Computed values

Ca2RuAgO6 (R3), neutral Ag vacancy, 40-atom cell by r2SCAN => net magnetic moment of the simulation cell (spin only) 3 μB, highest spin magnetic moment among all atomic sites 1.119 μB
In6AlP7 (R3m), neutral vacant phosphorus site (site 5 of 7), 42 atoms/cell by r2SCAN (remark: doubtful: the moment doesn't fit the electron count, so bands are partly filled on this k-mesh) => net magnetic moment of the simulation cell (spin only) 0.875 μB, highest spin magnetic moment among all atomic sites 0.157 μB
Cs4Cl3Br (I4/mmm), neutral Cl vacancy (site 1 of 2), 32-atom cell by PBEsol => net magnetic moment of the simulation cell (spin only) 1 μB, highest spin magnetic moment among all atomic sites 0.018 μB
ordered MgZr0.5Ti0.5O3 (P4mm), indium on the titanium site, 1 of 4 replaced by r2SCAN (remark: doubtful: the moment doesn't fit the electron count, so bands are partly filled on this k-mesh) => net magnetic moment of the simulation cell (spin only) 0.778 μB, highest spin magnetic moment among all atomic sites 0.582 μB
scheelite-type BaMoO4 (I41/a), lead on the molybdenum site, 1 of 4 replaced by r2SCAN+rVV10 => net magnetic moment of the simulation cell (spin only) 2 μB, highest spin magnetic moment among all atomic sites 0.882 μB
MnAl3 (I4/mmm), gallium on the aluminum site (site 1 of 2), 1 of 27 replaced by PBEsol => net magnetic moment of the simulation cell (spin only) 15.68 μB, highest spin magnetic moment among all atomic sites 1.855 μB
VP2O7 (P21), niobium on the vanadium site, 1 of 4 replaced by SOGGA => net magnetic moment of the simulation cell (spin only) 4 μB, highest spin magnetic moment among all atomic sites 1.333 μB
Ru5Co (P-3m1), nickel on the cobalt site, 25% Ni doping by PBEsol (remark: doubtful) => net magnetic moment of the simulation cell (spin only) 3.474 μB
Sc2S3 (Fddd), molybdenum on the scandium site (site 1 of 2), 1 of 16 replaced by r2SCAN+D3(BJ) => net magnetic moment of the simulation cell (spin only) 3 μB, highest spin magnetic moment among all atomic sites 2.072 μB
Rb2OsF2Cl4 (C2/m), neutral native fluorine interstitial, 36 atoms/cell by HLE16 => net magnetic moment of the simulation cell (spin only) 8.987 μB, highest spin magnetic moment among all atomic sites 1.787 μB
K2SrSnCl6 (R3), barium on the potassium site (site 2 of 2), 1 of 6 replaced by LDA => net magnetic moment of the simulation cell (spin only) 1 μB, highest spin magnetic moment among all atomic sites 0.348 μB
TiC2O6 (P21/c), boron on the carbon site, 25% B doping by LDA => net magnetic moment of the simulation cell (spin only) 1 μB, highest spin magnetic moment among all atomic sites 0.257 μB
SrTaNO2 (Pm), neutral vacant tantalum site (next to 3 N and 3 O), 30 atoms/cell by BLYP => net magnetic moment of the simulation cell (spin only) 1 μB, highest spin magnetic moment among all atomic sites 0.347 μB
Rb5CoTeO2 (P4/mmm), neutral vacant rubidium site (10-fold site), 36 atoms/cell by PBEsol => net magnetic moment of the simulation cell (spin only) 9 μB, highest spin magnetic moment among all atomic sites 1.788 μB
CuGaCl2I2 (P1), Se substituting for Cl (site 1 of 2), 1 in 12 by r2SCAN => net magnetic moment of the simulation cell (spin only) 1 μB, highest spin magnetic moment among all atomic sites 0.305 μB
ordered Mg0.4Zn0.6Se0.4Te0.6 (Cm), indium on the zinc site (site 1 of 3), 1 of 9 replaced by HISS (remark: doubtful) => net magnetic moment of the simulation cell (spin only) 0.500 μB, highest spin magnetic moment among all atomic sites 0.144 μB
ordered Ga0.5Al0.5P0.125As0.875 (R3), tin on the aluminum site (site 2 of 2), 1 of 8 replaced by PBEsol (remark: doubtful) => net magnetic moment of the simulation cell (spin only) 0.436 μB, highest spin magnetic moment among all atomic sites 0.041 μB
LiNb3O8 (P1), neutral vacant oxygen site (site 4 of 8), 36 atoms/cell by PBEsol (remark: doubtful: it relaxed to a cell whose proportions differ from the given one's by over 8%) => net magnetic moment of the simulation cell (spin only) 1.778 μB, highest spin magnetic moment among all atomic sites 0.187 μB
RuCoCu2 (P4/mmm), silver on the ruthenium site, 1 of 9 replaced by PBEsol (remark: doubtful) => net magnetic moment of the simulation cell (spin only) 18.09 μB
Al2O3 (P21/c), P substituting for O (site 1 of 3), 4.17% P by r2SCAN => net magnetic moment of the simulation cell (spin only) 1 μB, highest spin magnetic moment among all atomic sites 0.418 μB
Ga2AlP3 (Cc), neutral Al vacancy, 48-atom cell by PBEsol+SOC (remark: doubtful: the moment doesn't fit the electron count, so bands are partly filled on this k-mesh) => net magnetic moment of the simulation cell (spin only) 1.499 μB, highest spin magnetic moment among all atomic sites 0.233 μB, highest atom-resolved orbital moment m_L in absolute value 0.001 μB
cubic HfV2O7 (Pa-3), hydrogen on the oxygen site (next to 2 V), 1 of 28 replaced by r2SCAN => net magnetic moment of the simulation cell (spin only) 1 μB, highest spin magnetic moment among all atomic sites 0.391 μB
FrY2F7 (Cmmm), O substituting for F (site 2 of 3), 1 in 21 by EV93 => net magnetic moment of the simulation cell (spin only) 1.009 μB
CsK2Br3 (P-3m1), S substituting for Br (next to 6 K), 1 in 12 by r2SCAN => net magnetic moment of the simulation cell (spin only) 1 μB, highest spin magnetic moment among all atomic sites 0.866 μB
YTl2InBr6 (R3), Pb substituting for Tl (site 2 of 2), 1 in 6 by r2SCAN => net magnetic moment of the simulation cell (spin only) 1 μB, highest spin magnetic moment among all atomic sites 0.333 μB
zinc-blende BeS, antimony on the beryllium site, 1 of 16 replaced by HSE06 (remark: doubtful) => net magnetic moment of the simulation cell (spin only) 0.250 μB, highest spin magnetic moment among all atomic sites 0.102 μB
LiB6C (Amm2), neutral vacant boron site (site 3 of 5), 64 atoms/cell by r2SCAN (remark: doubtful) => net magnetic moment of the simulation cell (spin only) 0.333 μB, highest spin magnetic moment among all atomic sites 0.029 μB
MgAl2O4 (Cmcm), Pt substituting for Al, 1 in 12 by LDA => net magnetic moment of the simulation cell (spin only) 1 μB, highest spin magnetic moment among all atomic sites 0.570 μB
Na2PbMnBr6 (R3), neutral vacant sodium site (site 2 of 2), 30 atoms/cell by PBEsol => net magnetic moment of the simulation cell (spin only) 14 μB, highest spin magnetic moment among all atomic sites 4.421 μB
Mg3CdZn2S6 (Cm), neutral Mg vacancy (site 2 of 3), 36-atom cell by r2SCAN+D3(BJ)-ATM => net magnetic moment of the simulation cell (spin only) 2 μB, highest spin magnetic moment among all atomic sites 0.289 μB
ordered TlCl0.6Br0.4 (C2/m), oxygen on the chlorine site (6-fold site), 11.1% O doping by TM => net magnetic moment of the simulation cell (spin only) 1 μB, highest spin magnetic moment among all atomic sites 0.526 μB
Na2TlSbI6 (R3), neutral Na vacancy (site 1 of 2), 30-atom cell by r2SCAN+D4 (remark: doubtful: the moment doesn't fit the electron count, so bands are partly filled on this k-mesh) => net magnetic moment of the simulation cell (spin only) 0.556 μB, highest spin magnetic moment among all atomic sites 0.099 μB